Task: estimate the MACE-MPA-0 (machine-learned potential) result for MgHgSeTe (R3m) (-3% uniaxial strain along [1-100]) (remark: without LO-TO splitting).
Answer: highest Γ-point phonon frequency 229 1/cm

Q: What does revTPSS give for W (Im-3m)?
A: The density of states within about 0.2 eV of the Fermi energy is 0.441 states/eV per atom, the Fermi-surface average of v_F is 8.214 10⁵ m/s, the Voigt–Reuss–Hill shear modulus is 164.9 GPa, the E_Hill is 423.6 GPa, the second-order elastic constant C11 is 553.5 GPa and the second-order elastic constant C12 is 215.0 GPa.
Experimentally, W (Im-3m) has a shear modulus of 158 GPa, a Young's modulus of 407 GPa (wire), a C11 of 501 GPa (cubic, single crystal, 293 K) and a C12 of 199 GPa (single crystal, 298 K).